[HSE06 on r²SCAN geometries] a-Ga2O3, O atom (bonded to 3 Ga; 2.23 Å from the defect) at an O vacancy with one H 2.3 Å away (charge -1; as H on metal; the missing O was bonded to 3 Ga; the metals nearest to the vacant site are Ga at 1.0 Å, Ga at 1.7 Å, Ga at 3.0 Å, Ga at 3.5 Å and Ga at 3.6 Å) (remark: such values missed their lab check; a learned potential made the glass; metals trap two of the electrons; includes a lasting rearrangement of the glass; the sign means little, as η is near 1): nuclear quadrupole coupling constant C_Q of ¹⁷O = 4.00 MHz
[HSE] beta-silicon nitride (#176), Ir-on-Si substitution, charge -2, spin 1/2, about C1 symmetry, nucleus: Si with 4 N at 1.63 to 1.77 Å, 3.04 Å from the atom with the most spin (remark: the ground state is unsure; the isotropic part lacks core polarization): smallest-magnitude principal value of the ²⁹Si hyperfine tensor = -10.4 MHz, ²⁹Si principal hyperfine coupling constant (intermediate in magnitude) = -10.9 MHz, ²⁹Si principal hyperfine coupling constant of largest magnitude = -13.7 MHz
[HSE06 ΔSCF on r²SCAN+rVV10 geometries] Ge(100)-(2×1), with one H on each dimer atom, Cl atom (bonded to Ge of the surface) of the adsorbed product of the step Ge-H* + BCl3 → Ge-Cl* + BHCl2, coverage 0.78 per nm² (remark: the product may have lower forms): Cl 2p3/2 BE (vs. E_vac of the adsorbate-free surface, one-point calibration to experiment) = 203.07 eV
[DD-PBE0 on HSE06 geometries] w-aluminum nitride, Ca–Ca defect pair (Ca_Al–Ca_Al), charge +1, spin 3/2, about C1 symmetry, nucleus: Al with 4 N at 1.86 to 1.90 Å, 3.92 Å from the atom with the most spin (remark: the ground state is unsure; the isotropic part lacks core polarization): ²⁷Al isotropic hyperfine coupling constant = -9.28 MHz, ²⁷Al anisotropic hyperfine constant b (A∥ = a + 2b) = 0.27 MHz
[r²SCAN] Sn on Zn's site near the interface of amorphous Al2O3 on amorphous InGaZn4O7, 1.4 Å into the amorphous InGaZn4O7 from interface 2, at a site bonded to 4 O (remark: one site in one model; shallow levels aren't counted; includes a wider rearrangement of the stack): equilibrium trap charge state with E_F at E_v of a-InGaZn4O7 = 2 e, defect charge state with the Fermi level at the conduction band edge of amorphous InGaZn4O7 = 0.00 e
[GGA-PBEsol] monoclinic P21/c ZrO2 doped with 12.5% Ti on the cation sites, +2% biaxial strain relative to the polar phase's (111) plane, lowest-energy orientation for this phase, one Zr28Ti4O64 SQS cell (remark: not checked against measurements; the polar phase is strongly distorted): total energy relative to the ferroelectric orthorhombic (Pca2_1) film = -17.8 meV per formula unit
[HSE06 on r²SCAN geometries] a-In-Zn-O (cation ratio In:Zn = 5:1), O atom (bonded to 3 In at 2.04 to 2.12 Å), pristine, quenched model 5 (remark: such values missed their lab check; a learned potential made the glass; the sign means little, as η is near 1): nuclear quadrupole coupling constant C_Q of ¹⁷O = -4.97 MHz
[r²SCAN] hcp Ru (21-31) twin boundary, Ge segregant, 1 solute atom per 0.93 nm² (remark: only its sign was checked against measurements; the host has moments that may be an artifact): Δ(2γ_int) per solute atom in the Rice-Wang model, solute at its most stable site on either fracture surface (negative = embrittling) = -1.45 eV, areal change in separation energy caused by the solute, for the most favorable site on either fracture surface = -0.25 J/m2
[LAK on r²SCAN geometries] amorphous indium gallium zinc oxide with an atomic ratio of In:Ga:Zn = 1:1:4, H atom (neighbours Zn at 1.69 Å (which has 3 O), Zn at 1.81 Å (3 O), Zn at 1.84 Å (3 O); nearest O at 2.67 and 2.75 Å) at an O vacancy holding one H (charge +1; as H on metal; the missing O was bonded to 1 In and 3 Zn; nearest metals Zn at 1.8 Å, Zn at 1.8 Å, Zn at 2.0 Å, In at 2.4 Å and Ga at 3.6 Å) (remark: such values missed their lab check, which had only other elements; a learned potential made the glass; the sign means little, as η is near 1): C_Q (e²qQ/h) of ²H = 0.044 MHz, quadrupole asymmetry parameter η = 1
[ωB97M-V//ωB97X-D3(BJ)] gaseous Sc(NMe2)3, name: tris(dimethylamido)scandium: Sc 4s character of the excess-electron orbital in the relaxed anion = 36 %, Sc 3d character of the excess-electron orbital in the relaxed anion = 30 %, residual weight of the relaxed anion's extra-electron orbital after projecting out the occupied free-atom shells = 28 %, RMS radius of the excess-electron orbital in the relaxed anion = 2.6 Å
[PBEsol ΔSCF on r²SCAN geometries] wurtzite gallium nitride, Mg–Si defect pair (Mg_Ga–Si_Ga), charge 0, atom: Mg with 4 N at 2.02 to 2.09 Å, part of the defect (remark: such values missed their lab check, which had only other elements; the frozen core may make Mg's shifts 10 to 20% too large): Mg 2p core-level shift with respect to Mg_Ga in the -1 charge state = 0.57 eV
[B3LYP-D4/C-PCM] cleavage of the Si–N bond of the silicon nitride cluster model Si(NH2)3-NH2 by H3PO4 in aqueous solution, 1 additional explicit water molecule(s), etchant 1 mol/L, associative pathway (remark: this method missed its lab check; ωB97M-V's Si-N barriers are far below those from measured etch rates): increase in Gibbs energy at 25 °C across the pair of points setting the barrier in ωB97M-V = 34.6 kJ mol⁻¹
[PBEsol ΔSCF on r²SCAN+rVV10 geometries] hydroxylated monoclinic HfO2(001), with 7.6 bridging OH per nm², C atom (bonded to 3 H and C; 2.5 Å above the adsorbate-free surface's top heavy atom) of intact adsorbed acetylacetone (enol), coverage 0.95 per nm² (remark: not checked against measurements; at best metastable, as a reacted form is lower): ΔE_B(C 1s) relative to C bound to 3 H and C (non-H neighbor at 1.50 Å) in the free Hacac molecule = -0.84 eV
[optB88-vdW//rev-vdW-DF2] HCHO* → HCO* + H* on Mo(110) precovered with 1.8 CH2CHCHCH2/nm², lateral cell area: 1.12 nm² (remark: the same calculation in rev-vdW-DF2 missed its lab check on clean surfaces' barriers; the layer has a lower arrangement that the search missed): forward activation barrier from the adsorbed reactant = 0.43 eV, reverse barrier referenced to the products adsorbed separately = 0.93 eV, transition-state destabilisation relative to the clean surface, both energies referenced to the gas (positive = less stable) = -0.09 eV
[r²SCAN+rVV10//rev-vdW-DF2] O2 on Rh(211) with 5.6 preadsorbed Cl atoms per nm², lateral cell area: 1.07 nm² (remark: the same calculation in rev-vdW-DF2 missed its lab check on clean surfaces; an adsorbed state may be short-lived; it may split as it lands; the slab's lower magnetic state isn't used): change in adsorption energy relative to the clean surface (positive = weaker binding) = 1.04 eV
[rev-vdW-DF2] NO adsorbed on Al/Cu-terminated θ-CuAl2(101): shortest N–Al bond length between adsorbate and surface = 1.93 Å, shortest O–Al bond length between adsorbate and surface = 1.84 Å, shortest O–Cu bond length between adsorbate and surface = 2.20 Å, r(N–O) within the adsorbate = 1.52 Å
[HSE] monoclinic zirconia (#14), N-on-O substitution, 3-fold Zr-coordinated O site, mean distance 2.09 Å, total magnetic moment 0 μB for q = +3 and 1 μB for q = +2, metastable configuration for q = +2 (remark: one charge is never the lowest (negative U); the spin is unsure; a lower electronic state was found; such values missed their lab check): Franck–Condon relaxation energy in charge state +3 after a vertical transition from charge state +2 = 1.92 eV
[LDA on r²SCAN+rVV10 geometries] short-circuited Mo(110)/Hf0.5Zr0.5O2(001)/Mo(110) capacitor with a polar Pca2_1 film, 8 cation planes thick, ordered alloy, bcc Mo strained to fit the film, abrupt single-domain model, polarization counted from cubic fluorite, with Nb in place of all the outermost cations and 1/2 O added for each outermost cation at its top interface, at the bottom electrode (remark: the same calculation in r2SCAN+rVV10 missed its lab check; includes any change in the interface's bonding): switching-induced shift of the electron injection barrier (P away from minus toward the electrode) = 0.10 eV
[r²SCAN+rVV10//rev-vdW-DF2] CH3CHCHC adsorbed on the (110) facet of tetragonal-phase MoSi2 terminated by molybdenum and silicon (remark: the same calculation in rev-vdW-DF2 missed its lab check): formation energy relative to CH4(g) and H2(g) = 3.25 eV
[r²SCAN + T-matrix] diamond cubic Si (Fd-3m), Mg on Si's site, charge -2 (remark: not checked against measurements): lowest resonant phonon-scattering frequency, sharp or broad, from the scattering phase shifts = 3.2 THz
[r²SCAN] amorphous Ga-Zn oxide (Ga:Zn = 1:1), O atom (bonded to 2 Ga and 1 Zn; 3.18 Å from the defect) at an O vacancy (charge 0; the missing O was bonded to 2 Ga and 1 Zn; nearest metals Ga at 1.7 Å, Zn at 1.9 Å, Ga at 2.9 Å, Ga at 3.0 Å and Ga at 3.6 Å) (remark: such values missed their lab check; a learned potential made the glass; includes a lasting rearrangement of the glass): nuclear quadrupole coupling constant C_Q of ¹⁷O = 4.50 MHz, quadrupole asymmetry parameter η = 0.53
[HSE] a regular C-C bond with added F near the interface of SiO2 on the polar faces of 4H-SiC (model 4), 1.1 Å into the 4H-SiC from interface 1, the Si face, (0001), of 4H-SiC against SiO2 (remark: one site in one model; the passivant doesn't stay bonded at the defect; its depth differs with its charge; not checked against measurements): dissociation energy for release of a free F atom, defect charge q = -1 in both initial and final states = 5.11 eV, energy released on binding a free F atom with the Fermi level in the middle of the 4H-SiC band gap = 2.32 eV, energy gain on capture of a neutral F atom from vacuum (Fermi level at the 4H-SiC conduction-band minimum, positive if exothermic) = 3.89 eV
[TASK] Ge monovacancy in the vicinity of the Si0.75Ge0.25(110)/SiO2 interface with Si0.75Ge0.25 epitaxially strained to Si, z = 4.8 Å into Si0.75Ge0.25, with z = 0 at interface 1, site surrounded by 1 Ge and 3 Si nearest neighbours (remark: one site in one model; one charge is only metastable; a nearby site is lower; a lower state of another sort isn't counted; the same calculation in HSE06 missed its lab check): (+1/0) charge transition level above the VBM of Si0.75Ge0.25 = -0.44 eV
[CCSD(T)//ωB97X-D3(BJ)] gas-phase dissociation CrCp(NH2) → Cr(NH2) + Cp (remark: not checked against measurements): BDE(0 K) = 3.82 eV
[RPBE] boron arsenide (#216), sheared along [11-2] on (111) with all other stress components relaxed to a constant 2 GPa hydrostatic tension, stress and strain in excess of their hydrostatic values: true shear stress at a shear strain of 1.4% = 1.50 GPa, true shear stress at a shear strain of 3.5% = 3.65 GPa, true shear stress at a shear strain of 7% = 6.95 GPa, true shear stress at a shear strain of 10.5% = 9.86 GPa, true shear stress at a shear strain of 14% = 12.2 GPa, true shear stress at a shear strain of 17.5% = 14.0 GPa
[rev-vdW-DF2] bare Co(0001), ordered monolayer of the phosphonic acid C10H6F17O3P (R-PO(OH)2 → RPO3H* + ½ H2, R = 1H,1H,2H,2H-perfluorodecyl), 3.81 molecules per nm², 2 per cell: no. of gauche bonds in tails = 0 per cell, mean molecule–substrate bond count = 3.5 per molecule, average distance from the adsorbate's O to the surface Co atoms it is bonded to = 2.16 Å
[G0W0@ωB97X-D3(BJ)//ωB97X-D3(BJ)] gaseous SiCl3(NiPr2), name: trichloro(diisopropylamino)silane: electron binding energy of occupied level 19, numbered downward from the highest with degenerate levels taken together = 19.1 eV
[HSE] 4H-silicon carbide (#186), Cl–N defect pair (Cl_C–N_C), 4H polytype, charge -1, spin 1/2, on the hexagonal site of C and the hexagonal site of C, about C1 symmetry, nucleus: N with 3 Si at 1.75 to 1.78 Å, part of the defect, 3.54 Å from the atom with the most spin: ¹⁴N Fermi contact hyperfine constant = 1.25 MHz, axial part b of the ¹⁴N hyperfine interaction (A∥ = a_iso + 2b) = 0.08 MHz, ¹⁴N NQCC = -2.18 MHz, η = 0.16, N↑ − N↓ in the atom's Voronoi cell = 0.003 electrons, p-projected spin magnetization within the atom's PAW sphere = 0.001 electrons
[r²SCAN] a-In-Zn-O (cation ratio In:Zn = 1:2), In atom (bonded to 6 O; 2.61 Å from the defect) at interstitial H (charge -1; as a hydroxyl; nearest metals In at 2.4 Å, Zn at 2.5 Å, Zn at 2.5 Å, In at 2.6 Å and Zn at 3.4 Å) (remark: such values missed their lab check, which had only other elements; a learned potential made the glass; it may ionize in a larger cell; metals trap two of the electrons, and in HSE06 such forms are almost never as stable as charge +1): ¹¹⁵In NQCC (C_Q) = 95 MHz, quadrupole asymmetry parameter η = 0.85
[HSE06 on r²SCAN+rVV10 geometries] AlInS3 monolayer, α-In2Se3 structure, sulfur-aluminum-sulfur-indium-sulfur from the bottom, reversed form (fourfold metal above) on the polar form's lattice, polar form being the one with its fourfold metal below (remark: not checked against measurements): energy difference ΔE with respect to the polar phase = 226.20 meV per 5-atom cell, change in electrostatic potential from the vacuum below to the vacuum above = 1.853 V
[r²SCAN] amorphous In-Ga-Zn oxide (In:Ga:Zn = 5:1:6), In atom (bonded to 5 O at 2.05 to 2.17 Å), defect-free, quenched sample 5 (remark: such values missed their lab check, which had only other elements; a learned potential made the glass): ¹¹⁵In NQCC (C_Q) = 207 MHz, quadrupole asymmetry parameter η = 0.52
[harmonic transition-state theory on RPBE//rev-vdW-DF2] the reaction Al(dmap)(CH3)* → Al(CH3)* + dmap* on Al-terminated NiAl(100), dmap: 1-dimethylamino-2-propoxide (remark: the barrier may be far too high, as the path may not begin at the reactant's lowest pose; DFT didn't follow the whole path): log10 of the rate constant of the forward reaction in s⁻¹ at 200 °C = 6.8, log10 of the rate constant of the forward reaction in s⁻¹ at 300 °C = 7.9, log10 of the rate constant of the forward reaction in s⁻¹ at 400 °C = 8.7, log10(k_rev/s⁻¹) at 300 °C, per site at unit coverages = 2.3